Calculated properties

Crystal & Symmetry & Case & Method & Remark & net magnetic moment μ [μB per atom] \\
\hline
Ba$_{2}$FePbO$_{6}$ & #225 & at 3 GPa & PBEsol+U & not the ground state & 0.40 \\